Simulation summary

Compound, Space group, Case, Theory, Remark, Result
trigonal NaSbTe2 (11-20), "P3m1, No. 156", 13.0 Å film, DFT-PBEsol, -, extent of the slab's atomic coordinates along the surface normal 11.35 Å
trigonal Mg3ICl5, "P31m, No. 157", -, rev-vdW-DF2, -, bulk modulus B_0 19 GPa
rhombohedral CuZnSe2 (11-20), "R3m, No. 160", 7.8 Å film, PW91, doubtful: it includes the strain energy of another functional's geometry, surface energy per unit area 0.36 J/m2
delta-molybdenum mononitride, "P6_3mc, No. 186", "In(Mo) center (site 1 of 2), 1 in 16", DFT-PBEsol, -, density of states N(E) averaged over approximately E_F ± 0.4 eV 0.408 states/eV per atom
gamma′-trinickel aluminide (111), -, 8.1 Å film, DFT (r2SCAN), doubtful, work function 4.80 eV
monoclinic Ge2BiSbTe5 (010), "Cm, No. 8", 9.3 Å film, hybrid DFT (HSE06), "doubtful: the k-mesh, or the interpolation on it, may be too coarse", calculated E_g 0.45 eV
trigonal SrZn2N2 (11-20), "P-3m1, No. 164", 3.6 Å film, DFT (LDA), -, ionisation energy 3.46 eV
Ge3Sn3N8, Pm, -, PBE0@PBE, -, calculated E_g 2.44 eV
trigonal Rb2LiFeF6 (11-20), "P-3m1, No. 164", 12.1 Å film, DFT-PBEsol, -, electron affinity (EA) 4.81 eV
rhombohedral BaHgO2, "R-3m, No. 166", "V(Hg)× center, 28-atom cell", DFT-PBEsol, -, total magnetization of the cell 2 μ_B; highest spin moment of any atom 0.665 μ_B
TlBiSeTe, R3m, "(11-20) surface, 6.6 Å film", optB88-vdW, -, ionisation energy 4.52 eV
T2-V5B2Si, -, -, DFT (r2SCAN), -, density of states N(E) averaged over approximately E_F ± 0.4 eV 0.429 states/eV per atom
Ruddlesden-Popper Ba2ZrO4 (001), -, 20.2 Å film, MACE-MPA-0 (machine-learned potential), -, surface energy per unit area 0.58 J/m2
trigonal TaMnSi, "P31m, No. 157", -, DFT-PBEsol, -, density of states N(E) averaged over approximately E_F ± 0.4 eV 0.685 states/eV per atom; spin polarization near the Fermi level 17.33 %; highest spin moment of any atom 0.663 μ_B
orthorhombic ordered Hf0.5Ti0.5Si2, "Amm2, No. 38", -, PET-OMat-S (machine-learned potential), -, E_f -0.55 eV/atom
monoclinic ordered Hf0.5Ti0.5O2 (001), "P2/c, No. 13", 10.3 Å film, HSEsol, -, electron affinity (EA) 3.36 eV